Relaxed structures from a DFT study of Na on Ca's site in CaF2 (Fm-3m)

They can include metastable forms and reference structures, such as a clean host or a free molecule. Learned potentials proposed many of the starting structures, and made any amorphous part.

A periodic cell (Ca39F80Na, charge -1), relaxed in HSE06:
120
Lattice="-5.4386 8.1578 8.1578 -8.1578 8.1578 -5.4386 -8.1578 -5.4386 8.1578" pbc="T T T"
F -6.748 6.746 -4.034
Ca -8.158 5.467 -2.748
F -6.797 4.079 -1.361
F -4.076 4.077 -1.362
F -9.514 6.799 -1.33
F -6.799 6.8 -1.338
F -9.515 9.513 -1.33
Na 0 0 -0.001
Ca -8.158 2.724 -0.006
Ca -2.693 2.694 0
Ca -10.876 5.437 0
Ca -5.433 5.438 -0.009
Ca -8.159 8.156 0.005
Ca -10.877 10.875 0.001
F -6.808 1.363 1.363
F -4.107 1.359 1.359
F -1.411 1.41 1.409
F -12.206 4.071 1.36
F -9.5 4.08 1.359
F -6.791 4.079 1.359
F -4.076 4.081 1.36
F -12.235 6.789 1.361
F -9.516 6.794 1.376
F -6.794 6.795 1.359
F -12.234 9.5 1.363
F -9.52 9.513 1.377
F -12.239 12.207 1.364
Ca -8.158 -0.005 2.724
Ca -2.693 0.001 2.694
Ca -10.867 2.717 2.717
Ca -5.429 2.722 2.722
Ca -13.623 5.406 2.717
Ca -8.146 5.442 2.727
Ca -10.877 8.146 2.73
Ca -13.595 10.871 2.721
F -6.797 -1.361 4.079
F -4.076 -1.362 4.077
F -12.206 1.36 4.071
F -9.5 1.359 4.079
F -6.791 1.359 4.079
F -4.076 1.36 4.08
F -14.908 4.124 4.124
F -12.206 4.073 4.072
F -9.502 4.078 4.078
F -6.791 4.081 4.081
F -4.076 4.082 4.082
F -14.961 6.819 4.073
F -12.24 6.789 4.082
F -9.514 6.794 4.087
F -6.793 6.803 4.057
F -14.959 9.518 4.081
F -12.238 9.5 4.082
F -9.519 9.516 4.088
F -14.955 12.214 4.077
F -12.24 12.207 4.077
F -15.005 14.91 4.13
Ca -10.876 0.001 5.437
Ca -5.433 -0.009 5.438
Ca -13.623 2.717 5.405
Ca -8.146 2.727 5.442
Ca -16.319 5.409 5.409
Ca -10.877 5.438 5.438
Ca -13.607 8.15 5.434
Ca -16.321 10.886 5.438
Ca -10.878 10.876 5.439
Ca -8.158 -2.748 5.466
Ca -5.435 5.468 5.468
Ca -8.131 8.159 5.471
F -6.748 -4.033 6.746
F -9.514 -1.33 6.799
F -6.799 -1.338 6.8
F -12.235 1.361 6.789
F -9.515 1.376 6.794
F -6.794 1.359 6.795
F -14.961 4.073 6.819
F -12.24 4.082 6.789
F -9.514 4.087 6.794
F -6.793 4.058 6.803
F -17.678 6.794 6.794
F -14.963 6.796 6.796
F -12.252 6.799 6.798
F -9.548 6.804 6.804
F -6.846 6.752 6.752
F -17.678 9.516 6.796
F -14.963 9.518 6.797
F -12.254 9.517 6.797
F -9.548 9.516 6.806
F -17.678 12.238 6.799
F -14.957 12.237 6.797
Ca -10.877 2.731 8.146
Ca -13.607 5.435 8.149
Ca -8.159 0.005 8.155
Ca -8.131 5.471 8.159
Ca -16.325 8.155 8.154
Ca -10.887 8.159 8.159
Ca -19.061 10.876 8.183
F -9.515 -1.33 9.513
F -12.234 1.363 9.499
F -9.52 1.377 9.513
F -14.959 4.082 9.518
F -12.238 4.083 9.5
F -9.519 4.088 9.516
F -17.678 6.796 9.516
F -14.963 6.798 9.518
F -12.254 6.797 9.517
F -9.548 6.806 9.516
F -20.343 9.467 9.467
F -17.647 9.517 9.517
F -14.946 9.514 9.514
Ca -10.877 0.002 10.875
Ca -13.595 2.721 10.871
Ca -16.321 5.438 10.886
Ca -10.878 5.44 10.876
Ca -19.061 8.183 10.876
F -12.239 1.364 12.206
F -14.955 4.077 12.214
F -12.24 4.077 12.206
F -17.678 6.799 12.238
F -14.957 6.797 12.237
F -15.005 4.13 14.91

A periodic cell (Ca39F80Na, charge +1, net moment 2 μB), relaxed in HSE06:
120
Lattice="-5.4386 8.1578 8.1578 -8.1578 8.1578 -5.4386 -8.1578 -5.4386 8.1578" pbc="T T T"
F -6.764 6.799 -4.085
F -6.787 4.084 -1.377
F -4.052 4.085 -1.38
F -9.498 6.807 -1.375
F -6.797 6.815 -1.376
F -9.728 9.53 -1.372
Ca -2.718 2.723 -0.002
Ca -10.891 5.465 0.008
Ca -5.44 5.481 -0.046
Ca -8.183 8.16 -0.006
Ca -10.866 10.942 0.065
F -6.812 4.134 1.308
F -4.065 4.134 1.305
F -6.803 6.818 1.345
F -9.483 9.531 1.348
F -1.357 1.349 1.352
F -6.831 1.396 1.403
F -4.075 1.39 1.397
F -12.233 4.043 1.365
F -9.518 4.082 1.367
F -9.511 6.812 1.355
F -12.142 9.593 1.412
F -12.233 12.29 1.351
F -12.195 6.733 1.473
Ca -5.434 2.874 2.58
Ca -2.719 -0.067 2.681
Ca -10.851 2.728 2.719
Ca -13.526 5.38 2.746
Ca -8.18 5.451 2.714
Ca -10.884 8.161 2.73
Ca -13.582 10.864 2.711
Ca -13.587 16.303 2.727
F -14.97 6.79 3.862
F -4.046 -1.378 4.042
F -6.813 4.017 4.05
F -4.069 4.074 4.045
F -6.327 1.299 4.08
F -12.145 1.356 4.075
F -9.293 1.359 4.088
F -4.384 1.382 4.075
F -14.945 4.076 4.092
F -12.219 4.059 4.088
F -9.519 4.074 4.11
F -9.537 6.785 4.082
F -6.806 6.764 4.071
F -14.964 9.506 4.104
F -12.246 9.507 4.107
F -9.526 9.516 4.086
F -14.942 12.231 4.072
F -12.213 12.235 4.067
F -14.943 14.946 4.071
F -12.255 6.779 4.166
F -6.798 -1.292 4.537
Ca -10.85 -0.009 5.435
Ca -13.597 2.718 5.438
Ca -16.345 5.442 5.404
Ca -5.435 5.451 5.431
Ca -8.2 8.119 5.442
Ca -13.595 8.165 5.44
Ca -16.298 10.882 5.443
Ca -10.874 10.876 5.437
Ca -13.582 13.587 5.429
Ca -8.147 2.77 5.52
Ca -10.885 5.44 5.467
Na -5.214 0.005 5.662
F -6.805 -1.363 6.48
F -14.963 6.793 6.71
F -6.822 -4.044 6.812
F -9.48 -1.38 6.792
F -12.233 1.367 6.778
F -9.553 1.375 6.787
F -6.84 1.393 6.834
F -15.035 4.091 6.797
F -12.272 4.084 6.798
F -9.521 4.085 6.825
F -6.784 4.108 6.792
F -17.672 6.803 6.798
F -9.534 6.796 6.806
F -6.799 6.797 6.791
F -17.68 9.521 6.787
F -14.956 9.522 6.81
F -12.242 9.519 6.827
F -9.534 9.515 6.824
F -17.672 12.216 6.815
F -14.956 12.252 6.796
F -12.247 6.806 6.913
Ca -16.328 8.169 8.126
Ca -13.612 10.902 8.134
Ca -8.195 0.077 8.152
Ca -10.897 2.734 8.161
Ca -13.617 5.422 8.155
Ca -8.141 5.439 8.155
Ca -10.881 8.173 8.188
Ca -19.035 10.88 8.162
F -9.524 -1.34 9.513
F -12.242 1.379 9.508
F -9.525 1.383 9.507
F -14.942 4.09 9.515
F -12.221 4.1 9.512
F -9.498 4.082 9.528
F -17.659 6.812 9.523
F -14.95 6.811 9.463
F -9.517 6.794 9.487
F -20.392 9.545 9.512
F -17.671 9.515 9.511
F -14.97 9.516 9.519
F -12.22 6.803 9.744
Ca -13.663 8.159 10.799
Ca -10.868 0.027 10.871
Ca -13.603 2.713 10.855
Ca -16.328 5.422 10.863
Ca -10.793 5.396 10.889
Ca -19.016 8.171 10.883
F -12.24 1.382 12.23
F -15.002 4.023 12.224
F -12.261 4.138 12.222
F -17.641 6.799 12.233
F -14.907 6.767 12.187
Ca -13.73 5.293 13.598
F -15.004 4.036 14.969

A periodic cell (Ca39F80Na, net moment 1 μB), relaxed in HSE06:
120
Lattice="-5.4386 8.1578 8.1578 -8.1578 8.1578 -5.4386 -8.1578 -5.4386 8.1578" pbc="T T T"
Ca -8.164 8.148 -5.415
F -6.802 6.795 -4.074
Ca -8.158 5.434 -2.714
F -6.791 4.075 -1.357
F -4.061 4.07 -1.358
F -9.498 6.802 -1.352
F -6.788 6.793 -1.357
F -9.474 9.52 -1.369
Ca -8.159 2.732 0.001
Ca -2.734 2.714 0.021
Ca -5.438 5.429 0.006
Ca -10.895 5.476 0.012
Ca -8.149 8.157 -0.003
Ca -10.875 10.877 -0.004
F -6.812 1.354 1.333
F -4.084 1.352 1.347
F -1.355 1.367 1.356
F -12.244 4.046 1.363
F -9.528 4.084 1.367
F -6.8 4.075 1.363
F -4.078 4.076 1.364
F -12.206 6.755 1.443
F -9.497 6.805 1.361
F -6.785 6.797 1.36
F -9.479 9.515 1.35
F -12.156 9.594 1.417
F -12.233 12.28 1.358
Ca -2.732 0.002 2.746
Ca -8.192 0.077 2.728
Ca -10.875 2.716 2.725
Ca -5.436 2.707 2.746
Ca -13.518 5.399 2.728
Ca -8.16 5.432 2.722
Ca -10.892 8.16 2.705
Ca -13.585 10.861 2.704
F -14.958 6.792 3.857
F -4.046 -1.396 4.034
F -6.837 1.388 4.024
F -4.003 1.437 4.027
F -9.549 1.348 4.093
F -12.245 1.351 4.084
F -14.935 4.075 4.09
F -12.22 4.064 4.088
F -9.509 4.064 4.092
F -6.791 4.094 4.086
F -4.076 4.124 4.084
F -9.534 6.781 4.079
F -6.803 6.798 4.079
F -14.964 9.502 4.125
F -12.246 9.502 4.101
F -9.528 9.515 4.076
F -14.945 12.227 4.084
F -12.222 12.232 4.083
F -14.958 14.954 4.088
F -12.246 6.774 4.159
F -6.773 -1.33 4.473
Ca -10.881 -0.01 5.44
Na -5.257 0.18 5.445
Ca -8.117 2.694 5.444
Ca -16.312 5.435 5.415
Ca -5.439 5.448 5.441
Ca -8.2 8.122 5.436
Ca -13.586 8.161 5.44
Ca -10.88 10.867 5.437
Ca -13.595 2.709 5.452
Ca -10.863 5.421 5.463
Ca -16.297 10.873 5.456
F -6.771 -1.331 6.411
F -14.948 6.793 6.721
F -6.828 -4.028 6.819
F -9.478 -1.387 6.808
F -12.238 1.35 6.803
F -9.548 1.351 6.792
F -14.933 4.087 6.809
F -12.232 4.076 6.804
F -9.505 4.065 6.815
F -6.786 4.092 6.798
F -17.662 6.799 6.79
F -9.526 6.785 6.8
F -6.801 6.798 6.803
F -17.68 9.513 6.799
F -14.954 9.513 6.822
F -12.242 9.511 6.797
F -9.534 9.508 6.8
F -17.674 12.206 6.819
F -14.958 12.243 6.805
F -6.834 1.389 6.867
F -12.236 6.795 6.904
Ca -16.322 8.156 8.146
Ca -8.192 0.076 8.155
Ca -10.879 2.721 8.156
Ca -13.592 5.436 8.183
Ca -8.141 5.43 8.159
Ca -10.875 8.162 8.186
Ca -19.039 10.879 8.165
F -9.515 -1.341 9.518
F -12.233 1.358 9.518
F -9.521 1.375 9.519
F -14.931 4.086 9.525
F -12.21 4.084 9.517
F -9.496 4.071 9.533
F -17.667 6.801 9.518
F -14.949 6.817 9.483
F -9.521 6.784 9.492
F -17.678 9.509 9.515
F -14.966 9.529 9.528
F -20.396 9.555 9.525
F -12.237 6.794 9.757
Ca -10.881 0.001 10.885
Ca -13.595 2.709 10.864
Ca -16.327 5.434 10.855
Ca -10.793 5.403 10.893
Ca -19.037 8.156 10.877
F -12.237 1.397 12.24
F -15 4.037 12.225
F -12.261 4.127 12.229
F -17.653 6.792 12.237
F -14.913 6.769 12.213
Ca -13.729 5.308 13.599
F -15.005 4.037 14.969

A periodic cell (Ca39F80Na, charge -1), relaxed in HSE06:
120
Lattice="-5.4386 8.1578 8.1578 -8.1578 8.1578 -5.4386 -8.1578 -5.4386 8.1578" pbc="T T T"
F -6.801 6.803 -4.078
F -6.802 4.082 -1.358
F -4.093 4.082 -1.358
F -9.485 6.802 -1.358
F -6.784 6.798 -1.362
F -9.483 9.514 -1.358
Ca -8.159 2.723 0.01
Ca -2.716 2.724 0
Ca -5.434 5.437 0.006
Ca -10.899 5.468 0
Ca -8.144 8.16 -0.001
Ca -10.9 10.848 -0.001
F -6.793 1.362 1.339
F -4.078 1.362 1.331
F -1.359 1.365 1.362
F -12.236 4.053 1.36
F -9.517 4.084 1.363
F -6.795 4.082 1.362
F -4.073 4.082 1.362
F -12.183 6.75 1.406
F -9.483 6.803 1.353
F -6.776 6.802 1.362
F -9.483 9.515 1.355
F -12.185 9.567 1.406
F -12.237 12.262 1.355
Ca -2.741 0.003 2.746
Ca -10.874 2.722 2.722
Ca -5.434 2.695 2.749
Ca -8.153 5.443 2.719
Ca -13.592 5.471 2.692
Ca -10.9 8.16 2.688
Ca -13.596 10.852 2.691
Ca -8.127 0.006 2.753
F -6.842 -1.402 4.034
F -4.023 -1.406 4.03
F -6.844 1.415 4.034
F -4.025 1.409 4.028
F -12.25 1.364 4.079
F -9.544 1.362 4.088
F -14.953 4.084 4.079
F -12.231 4.083 4.079
F -9.51 4.081 4.078
F -6.791 4.113 4.081
F -4.076 4.105 4.082
F -14.949 6.803 4.11
F -12.234 6.804 4.102
F -9.512 6.803 4.071
F -6.792 6.819 4.076
F -14.949 9.517 4.11
F -12.238 9.516 4.101
F -9.517 9.525 4.071
F -14.955 12.237 4.077
F -12.24 12.239 4.078
F -14.955 14.959 4.078
Ca -8.127 -2.683 5.441
Ca -10.883 0.006 5.441
Na -5.434 0.004 5.44
Ca -13.592 2.728 5.434
Ca -8.127 2.698 5.441
Ca -16.311 5.441 5.44
Ca -10.868 5.442 5.431
Ca -5.436 5.448 5.438
Ca -13.593 8.16 5.445
Ca -8.154 8.173 5.428
Ca -16.311 10.879 5.442
Ca -10.884 10.877 5.432
Ca -13.601 13.597 5.437
F -6.793 -4.097 6.798
F -9.544 -1.348 6.798
F -12.242 1.367 6.803
F -9.541 1.363 6.799
F -6.846 1.414 6.849
F -14.934 4.084 6.799
F -12.225 4.083 6.799
F -9.51 4.085 6.8
F -6.791 4.113 6.795
F -17.669 6.793 6.801
F -14.95 6.798 6.816
F -12.229 6.799 6.799
F -9.511 6.806 6.782
F -6.797 6.82 6.795
F -17.668 9.504 6.803
F -14.955 9.517 6.817
F -12.236 9.524 6.8
F -9.515 9.525 6.783
F -17.674 12.211 6.804
F -14.955 12.239 6.799
F -6.844 -1.402 6.851
Ca -8.127 0.005 8.134
Ca -8.159 -5.426 8.159
Ca -10.864 2.726 8.162
Ca -13.581 5.446 8.167
Ca -8.154 5.444 8.157
Ca -16.311 8.15 8.17
Ca -10.872 8.164 8.153
Ca -19.03 10.875 8.161
F -9.51 -1.357 9.517
F -12.225 1.363 9.519
F -9.51 1.364 9.521
F -14.936 4.082 9.518
F -12.225 4.085 9.521
F -9.51 4.086 9.522
F -17.675 6.794 9.522
F -14.948 6.799 9.527
F -12.228 6.807 9.498
F -9.516 6.806 9.489
F -20.394 9.522 9.522
F -17.673 9.505 9.523
F -14.954 9.52 9.528
Ca -10.867 -0.005 10.878
Ca -13.581 2.731 10.882
Ca -16.312 5.442 10.878
Ca -10.869 5.472 10.908
Ca -19.042 8.154 10.875
F -12.229 1.363 12.235
F -14.948 4.091 12.234
F -12.228 4.062 12.243
F -17.687 6.802 12.238
F -14.982 6.808 12.244
F -14.954 4.092 14.956
